LiMnS4Sn in P4_122, #91
functional: DFT-r2SCAN
theoretical electronic band gap: 0.27 eV

B2FeNi in I4_1md, #109
functional: DFT-r2SCAN
theoretical electronic band gap: 0.00 eV

V7O8 in C2
functional: r2SCAN+U
theoretical electronic band gap: 0.22 eV

LaO6RbTc2 in Pmma, #51
functional: DFT-r2SCAN
theoretical electronic band gap: 1.45 eV